With rev-vdW-DF2//r2SCAN+rVV10, we obtain for (ethylcyclopentadienyl)(pyrrolyl)ruthenium adsorbed on a full inhibitor layer of bis(dimethylamino)dimethylsilane (bound by SiMe2(NMe2)2 + H* → SiC4H12N* + C2H7N; 2.1 per nm²) on a-SiO$_2$ (4.1 OH/nm²) (1.45 nm² cell) (remark: not checked against measurements; one patch of a glass that a learned potential made; the slab has a lower form) an adsorption energy for molecular (undissociated) adsorption, negative if favorable of -0.62 eV.